First-principles data

triclinic Eu1 N2 O2 Si2 (P1) by r²SCAN shifted to the HSE06 gap -> calculated blueshift of the absorption onset from the bandgap 0.27 eV, photon energy hν at the 10 per micron onset of direct absorption 3.25 eV, α_dir(589 nm) 0.00 per μm, photovoltaic efficiency limit of a 0.5 μm film from direct optical transitions 6.2 %